First-principles data

When tetragonal In2SiTe4 in I-4 is calculated with r2SCAN+rVV10, the net magnetic moment is 0.00 μB/atom.